Computed values

trigonal VSiC2 (space group P3m1), uniaxially strained by +0.5% along [11-20] by PBEsol → electronic density of states near the Fermi level (within about 0.4 eV) 0.380 states/eV per atom, E(ε) − E(0) 0.274 meV/atom, uniaxial stress (+ tensile, − compressive) 1.545 GPa
cubic CSe2 (space group Pa-3) by HSE06 → calculated energy band gap 3.19 eV
hexagonal WMgN2 (space group P6_3/mmc), +1% biaxial strain parallel to (0001) by MN12-SX → calculated energy band gap 1.43 eV
anti-K2NiF4-type Bi2Ca4O, uniaxially strained by +1.5% along [100] by WC → electron band mass 0.19 m_0
Ta2TiMo5 (space group I4/mmm) by PET-MAD-S 1.6 (machine-learned potential) → modulus of rigidity (Hill average) 69.80 GPa, Young's modulus (Voigt–Reuss–Hill average) 185.0 GPa, single-crystal elastic constant C11 264.7 GPa, single-crystal elastic constant C12 147.1 GPa, single-crystal elastic constant C13 114.7 GPa, single-crystal elastic constant C33 303.7 GPa
HfSeHBr (space group R3m) by DD-RSH-CAM → calculated energy band gap 2.88 eV
monoclinic SnHgCu2S2Se2 (space group C2) by PET-OMAD-S (machine-learned potential) → lowest optical-branch frequency at the BZ center (negative for an imaginary mode) 37.31 cm⁻¹
ZrTiSi2Se2 (space group P4mm) by PBEsol+DMFT → max. long-lived d moment (PM state) 0.056 Bohr magnetons, largest instantaneous d-electron local moment 1.569 Bohr magnetons, quasiparticle mass renormalization 1.073
delafossite AgAlO2 (space group R-3m) by HLE16 → calculated lowest direct bandgap 3.217 eV
cubic SnRhHfLi (space group F-43m) by MGGAC (remark: doubtful) → electron band mass 2.56 m_0
rhombohedral Ti3HfC3Si (space group R3m), uniaxially strained by +0.5% along [0001] by PBEsol → atomic volume 12.0 Å3/atom
tetragonal GaBN2 (space group P-4m2) by HSE06 → electron band mass 0.44 m_0
tetragonal CoMnTi6 (space group I4/mmm), at 4.5 GPa by SevenNet-0 (machine-learned potential) → atomic volume 15.0 Å3/atom
trigonal Al2InB5N8 (space group P3m1) by HSE06+D3(BJ) → calculated energy band gap 0.00 eV
orthorhombic Mn5B6 (space group Cmmm), non-spin-polarized by HSE06 → electronic density of states near the Fermi level (within about 0.4 eV) 0.395 states/eV per atom, total energy relative to the ferromagnetically initialized calculation 1226 meV per Mn atom
tetragonal V2ZrN (space group P4/nmm) by HSE06 → calculated energy band gap 0.00 eV
orthorhombic Ag2AsOF5 (space group Imm2) by HSE06 → strong-absorption onset (α = 10 μm⁻¹) 7.045 eV, 589 nm reflectivity 3.336 %, refractive index at 589 nm 1.447, k at 589 nm 0.000, refractive index at 193 nm 1.558, k at 193 nm 0.078
monoclinic VTiMnSe4 (space group Cm), parallel spins by WC → electronic density of states near the Fermi level (within about 0.4 eV) 0.711 states/eV per atom, spin polarization P close to the Fermi level 2.47 %, largest single-site spin moment (m_max) 3.425 Bohr magnetons
rhombohedral BiSn2LaO6 (space group R-3) by r2SCAN → crystal density 6.782 g cm⁻³, avg. NN distance r_NN 2.177 angstrom, cell parameter a 6.422 angstrom, length of lattice vector c 14.01 angstrom, ⟨d⟩ from the Bi site to its 6 NNs 2.123 angstrom
monoclinic Fe3Cu3Co2 (space group Pm) by PBEsol → ΔH_f 0.12 eV/atom
tetragonal Bi2La2Cs2S (space group I4/mmm) by HSE06 → electronic density of states near the Fermi level (within about 0.2 eV) 0.336 states/eV per atom
BiInO3 (space group Pna21), +2.25% biaxial strain in the (100) plane, other dimensions held by PET-MAD-S 1.6 (machine-learned potential) → E(ε) − E(0) 8.647 meV/atom, average of the two in-plane principal stresses (tension taken as positive) 4.085 GPa
tetragonal Ni2PdRhGe2 (space group P4mm) by BEEF-vdW → ΔH_f -0.43 eV/atom
PdCo2PtGe2 (space group Amm2) by optB86b-vdW (remark: doubtful: it includes the strain energy of another functional's geometry) → ΔH_f -0.12 eV/atom